DFT results

Q: What does r²SCAN give for ZnCd5S2SeTe3 in Cm?
A: The formation energy is -0.65 eV/atom.

Q: What does vdW-DF give for substitutional W on the Mo site (W_{Mo}) (site 1 of 2) in α-nickel molybdate in C2/m (25% W-doped)?
A: The net spin moment of the cell is 8 μB and the largest spin moment on one atom is 1.577 μB.

Q: What does SevenNet-0 (machine-learned potential) give for a strontium peroxide(010) slab in C2/c (3.8 Å thick film)?
A: The surface energy is 0.67 J/m2.

Task: estimate the r2SCAN+rVV10 result for the neutral F vacancy (V_{F}) in NiRhF6 in P312 (24 atoms per supercell).
Answer: net spin moment of the cell 8 μB and largest spin moment on one atom 1.809 μB

Task: estimate the MACE-MPA-0 (machine-learned potential) result for PdPtAg2O4 in P2/m.
Answer: formation energy -0.44 eV/atom

Task: estimate the PET-OMAD-S (machine-learned potential) result for the (11-20) surface of In3AlAs4 in P3m1 (8.4 Å film).
Answer: surface energy 0.50 J/m2

Task: estimate the vdW-DF3-opt1 result for a NbRu2NiAl2(010) slab in Amm2 (4.2 Å thick film).
Answer: density of states within about 0.2 eV of the Fermi level 0.722 states/eV per atom

Task: estimate the HSE result for a KNaPH(11-20) slab in P3m1 (7.4 Å thick film).
Answer: calculated smallest direct gap 1.201 eV

Task: estimate the GGA-PBEsol result for a neutral Pt-on-Ge antisite (site 1 of 4) in Pt4Ni4Ge5Si3 in Cm (32-atom cell).
Answer: density of states within about 0.4 eV of the Fermi level 0.351 states/eV per atom

Q: What does r²SCAN give for Mg2ZnS2Te in Cmc2_1?
A: The formation energy is -1.25 eV/atom.

Task: estimate the HSE result for a BeCdSe2(100) slab in Pmn2_1 (7.8 Å thick film).
Answer: calculated smallest direct gap 3.118 eV

Task: estimate the GGA-PBEsol result for a NiAuSn4(001) slab in P2_1/c (13.2 Å thick film).
Answer: work function 4.32 eV